Crystal & Space group & Method & Formation energy [eV/atom] \\
\hline
Ag2 Ba1 Ca1 & P4/mmm, No. 123 & DFT (r2SCAN) & -0.25 \\
Al1 Cr1 Ga2 S6 & C2/c, No. 15 & DFT (r2SCAN) & -0.95 \\
Au2 Mg3 & P-3m1, No. 164 & DFT (r2SCAN) & -0.54 \\
In1 Ni2 O4 & Fd-3m, No. 227 & r2SCAN+U & -1.34 \\
Br1 Hg3 Sb1 & R-3c, No. 167 & r2SCAN+rVV10 & -0.10 \\
Cs1 K2 Rb3 Sb2 & P3m1, No. 156 & r2SCAN+rVV10 & -0.55 \\
La2 Mg1 O8 Ru1 Sr2 & P-1, No. 2 & DFT (r2SCAN) & -2.91 \\
Ba2 Hg1 O3 & R-3m, No. 166 & DFT (r2SCAN) & -2.10 \\
Cs1 Cu1 O8 Tc2 & P-3, No. 147 & DFT (r2SCAN) & -1.56 \\
Ca1 In2 Mg6 & P4/mmm, No. 123 & DFT (r2SCAN) & -0.16 \\
C6H6Cl5NZr & P21/c, No. 14 & r2SCAN+rVV10 & -0.66 \\
As1 Cs5 F2 Se4 & Amm2, No. 38 & r2SCAN+rVV10 & -1.58 \\